Calculated properties

Y$_2$Zn$_{16}$In (space group R3m) | phonons alone in r2SCAN, at 300 K | mean free path of electrons at 300 K in r2SCAN, with any correction for spin-orbit coupling: 14.0 nm | phonon-limited resistivity at 300 K in r2SCAN, with any correction for spin-orbit coupling: 15.83 μΩ cm